Formula	Space group	Case	Functional	Net moment [μB/atom]
CrLiRb₂Br₆(101̄0) surface	P3̄m1, #164	12.6 Å slab	DFT-LDA	0.30